First-principles data

At the DFT-PBEsol level, MoW4Ta (space group P-1) shows a density of electronic states g(E) within roughly 0.4 eV on either side of the Fermi level of 0.408 states/eV per atom and a Γ-point frequency of the computational cell's topmost phonon branch of 252.2 cm-1.
According to optB88-vdW, Pt3Te2Se4 (space group Cm) has a density of electronic states g(E) within roughly 0.4 eV on either side of the Fermi level of 0.333 states/eV per atom.
According to DFT-PBEsol, Sn4P5N3 (space group R3) has a density of electronic states g(E) within roughly 0.4 eV on either side of the Fermi level of 0.249 states/eV per atom and a ΔH_mix relative to SnN2 (Pa-3) and SnP2 (Pa-3) of 62.59 meV atom⁻¹.
According to HSEsol+SOC, TiBaP2 (space group C2/m) has a density of electronic states g(E) within roughly 0.4 eV on either side of the Fermi level of 0.181 states/eV per atom.
According to AM05, D019 titanium trialuminide has a density of electronic states g(E) within roughly 0.4 eV on either side of the Fermi level of 0.592 states/eV per atom.
According to AM05, AlNb (space group Pnma) has a density of electronic states g(E) within roughly 0.4 eV on either side of the Fermi level of 0.581 states/eV per atom.
According to optB88-vdW, Pt2Ti2S3Se5 (space group Pm) (uniaxial ε_[001] = +2.25%, ε⊥ = 0) has a density of electronic states g(E) within roughly 0.4 eV on either side of the Fermi level of 0.254 states/eV per atom, a strain energy of 0.681 meV atom⁻¹ and a uniaxial stress σ (positive in tension) of 0.609 GPa.
At the DFT-r2SCAN level, Ru3Ta2La (space group P4/mmm) shows a density of electronic states g(E) within roughly 0.4 eV on either side of the Fermi level of 0.557 states/eV per atom and a Γ-point frequency of the computational cell's topmost phonon branch of 232.7 cm-1.